Q: What does hybrid DFT (HSE06) give for a defect pair of carbon substituting for oxygen and zinc substituting for aluminum in alpha-alumina (R-3c, rhombohedral) (spin-1/2 center with charge +2 and roughly C1 symmetry)?
A: The net spin on all the Al atoms is 0.07 electrons, the net spin on all the C atoms is 0.60 electrons, the net spin on all the O atoms is 0.28 electrons and the net spin on all the Zn atoms is 0.05 electrons.